surface reaction SiI₂OCH(CH₃)₂_ads → SiIOCH(CH₃)₂_ads + I_ads on Ti₅Si₃(0001), Si/Ti termination; rev-vdW-DF2 (remark: the program warned about an electronic state; the barrier may be far too high, as the path may not begin at the reactant's lowest pose); Si-I bond length in the transition state (breaking bond) 3.10 Å; modulus of the imaginary harmonic frequency of the transition structure on a rigid slab 22 cm-1; net Bader charge on the adsorbate in the activated complex -0.95 e; zero-point energy contribution to the forward activation barrier -0.02 eV